With rSCAN, we obtain for A15 SbV3 (Pm-3n) a N(E) within ~0.2 eV of E_F of 0.538 states/eV per atom.
Calculations on Ga4In2N4SbP (Cm) with r2SCAN yield a ΔH_f of -0.2 eV per atom.
Calculations on AlCaHfIr2 (I-4m2) with PET-OMat-S (machine-learned potential) yield a second-order elastic constant C44 of 29.59 GPa, a Voigt-Reuss-Hill Poisson ratio ν_VRH of 0.363, a longitudinal wave velocity of the polycrystalline aggregate of 4.027 km/s, a transverse sound velocity v_t of the polycrystalline aggregate of 1.866 km/s and a θ_D from the mean sound velocity of 229.4 K.
With AM05+U, we obtain for BiO5V (C2/c) (biaxially strained by +0.75% in the (001) plane) a calculated minimum direct band gap of 1.032 eV.
Calculations on BeCd2Se3 (Cc) with r2SCAN yield a mass per unit volume of 5.376 g/cm³, a mean distance to the closest neighbouring atom of 2.378 Å, an a of 7.052 Å, a cell parameter along the b axis of 12.43 Å, a cell length c of 6.978 Å and a lattice angle β of the conventional cell of 108.0 degrees.
With r2SCAN+D3(BJ), we obtain for PtS4Se2Zr2 (P3m1) a CBM effective mass of 0.57 m0.
Calculations on Hf2InMo (P4/mmm) with PBEsol yield a compression modulus of 134 GPa.
Calculations on SeTe2Ti3 (R32) with optB88-vdW yield a V/N of 20 Å^3/atom.
Calculations on Cs2LiAlCl6 (Fm-3m) (at 1.5 GPa) with r2SCAN yield a calculated minimum direct band gap of 4.782 eV.
Calculations on MgCuZn (Imma) with r2SCAN yield an electron-phonon resistivity at 300 K of 5 μΩ cm.
With SevenNet-0 (machine-learned potential), we obtain for PdSbAs (Pmn21) (+0.8% biaxial strain in the (001) plane) (remark: doubtful: it relaxed to a cell whose proportions differ from the given one's by over 8%) a lowest optical-branch frequency at the BZ center (negative for an imaginary mode) of 31.67 cm⁻¹.
Calculations on Ba3HfTiSnO9 (P3m1) with SevenNet-l3i5 (machine-learned potential) yield a V/N of 14 Å^3/atom.
With PBEsol, we obtain for Ca2IO6Sc (R3) a CBM effective mass of 0.99 m0.
With PBEsol, we obtain for CaPbHf2O6 (Imm2) (remark: without LO-TO splitting) a highest phonon wavenumber at q = 0 (without LO–TO splitting) of 789 cm⁻¹.
With r2SCAN, we obtain for CaHfSb (P4/nmm) a N(E) within ~0.2 eV of E_F of 0.316 states/eV per atom, a direction-averaged Drude plasma frequency of 2.818 eV, an ω_p (basal plane) of 3.406 eV, an intraband plasma energy for polarisation parallel to the c axis of 0.786 eV, a ⟨ρλ⟩ (orientational average) of 33.31 10⁻¹⁶ Ω m² and a resistivity–mean free path product in the basal plane of 22.72 10⁻¹⁶ Ω m².
With TM, we obtain for TaV2C2 (R-3m) a V/N of 11 Å^3/atom.
With r2SCAN+rVV10, we obtain for Al2GaInO6 (Cm) a hole conductivity effective mass (directional harmonic mean) of 2.653 m0 and an energy relative to the composition-weighted average of InAl3O6 and InGa3O6 in their Cm forms of 7.801 meV atom⁻¹.
Calculations on CaMg2P2 (P-3m1) with MGGAC yield a calculated E_g of 2.2 eV.
With HSE06, we obtain for Cs3Rb5S4 (Pm) an average first-shell bond length around the S site of 3.469 Å.
Calculations on AsGaIn2N2 (P3m1) with MS-PBEl (remark: doubtful: it includes the strain energy of another functional's geometry) yield a ΔH_f of 0.1 eV per atom.
With SCAN, we obtain for Au4Nb (I4/m) (-0.8% strain applied along the [001] axis) a N(E) within ~0.2 eV of E_F of 0.833 states/eV per atom.
With r2SCAN+rVV10, we obtain for Hf3S3Se2Te (P3m1) a ΔH_f of -1.6 eV per atom.
Calculations on AlCuMo3Nb3 (R3) with MACE-MPA-0 (machine-learned potential) yield a V/N of 16 Å^3/atom.
Calculations on AgSSeY (P3m1) (biaxially strained by +1% in the (0001) plane) with CHGNet 0.3.0 (machine-learned potential) yield a V/N of 25 Å^3/atom.